First-principles data

## spinel GeFe2O4, P = 3 GPa
r2SCAN results
magnetic moment: 1.14 μ_B/atom